First-principles data

crystal	symmetry	method	bulk elastic modulus [GPa]
Ga3AlS4I4	Cm, no. 8	rVV10	21
LaRu2AlO6	Pmn21	PBEsol	219
Al2Mo3W3	Pmm2, no. 25	PBEsol	254
GaAlAg4Y6	C2/m, no. 12	r2SCAN	71
Ta2CuO6	P-1, no. 2	PET-OMat-S (machine-learned potential)	104
AlTa2W5	Pm	MACE-MPA-0 (machine-learned potential)	274
In2Al2BAs5	R3m	MACE-MPA-0 (machine-learned potential)	65
AuAgY3La	I4/mmm, no. 139	PBEsol	53
Cd6Te5Se	Cm, no. 8	PET-OMat-S (machine-learned potential)	36
Ge2SbSe3	P21/m, no. 11	rVV10	24
HfZrNb2Sn2	I4mm	PET-OMat-S (machine-learned potential)	123
L12-ordered Cu3Ag	-	MACE-MPA-0 (machine-learned potential)	117
CoSrGe2O6	C2/c, no. 15	PET-OMat-S (machine-learned potential)	93
Pd6NbTa	P-6m2, no. 187	PET-OMat-S (machine-learned potential)	202
HfZr2Zn3	P4/mmm	PET-OMat-S (machine-learned potential)	108
AuCs2Br7	I4/mmm, no. 139	PET-OMAD-S+D3(BJ) (machine-learned potential)	18
Nb3TaC2	Pmc21, no. 26	PBEsol	249
WNb2Si2	P4/mbm, no. 127	PBEsol	227
SrAl2S2Se2	Cccm	r2SCAN	37
Y3Sb2Se	P-3m1, no. 164	PBEsol	71
ScLuY2O6	P-6m2, no. 187	MACE-MPA-0 (machine-learned potential)	147
BaSrCoVO6	F-43m	PET-OMat-S (machine-learned potential)	98
NiCu3Te2Se2	Cmm2, no. 35	PBEsol	31
GaRbF3	P-1, no. 2	PBEsol	19
HfTaGe	P4/nmm	PBEsol	170
BaSrTl2I6	R3	PBEsol	15
SnPdS4	P-1, no. 2	SevenNet-l3i5+D3(BJ) (machine-learned potential)	51
BiScO4	Cmmm, no. 65	HSE06	171
PtY5Se4	I4/mmm, no. 139	PBEsol	84
LiCu2TaSeS3	Cm	SevenNet-0 (machine-learned potential)	21
Zr5Se7O	R3m, no. 160	MACE-MPA-0 (machine-learned potential)	56
Sn3Ag8	C2/m, no. 12	PET-MAD-S 1.6 (machine-learned potential)	73